Simulation summary

Formula	System	Functional	Remark	Site-projected s spin magnetisation (PAW sphere) [electrons]	p-orbital spin population in the atom's PAW sphere [electrons]	d component of the site-projected spin magnetisation (PAW sphere) [electrons]
amorphous InGaZnO4 (cooled at 3 K/ps)	Zn atom (neighbours O at 1.94, 1.96, 2.11, 2.18 and 2.39 Å; nearest metal Ga at 2.87 Å; 2.77 Å from the defect) at interstitial H (charge 0; as H on metal; nearest metals Zn at 1.8 Å, Zn at 1.9 Å, Ga at 2.5 Å, Zn at 2.8 Å and Ga at 3.2 Å)	LAK on r²SCAN geometries	a learned potential made the glass; the structure isn't a minimum in HSE06; this form is never the stable one in HSE06	-0.002	-0.003	0.000